Computed values

1. In₂Sr₅P₆ (Pbam, orthorhombic): r2SCAN+rVV10 calculated VBM–CBM gap 0.6 eV
2. ZnCuNiNb (F-43m, cubic): r²SCAN unscreened free-carrier plasma energy ħω_p 2.82 eV, position of the lowest plasmon resonance 15.44 eV, interband transition threshold 0.32 eV, αs (opaque sample) 44 %, daylight transmittance of a 10 nm film 21 %, average interband contribution to Im(ε) in the 800–2500 nm range 41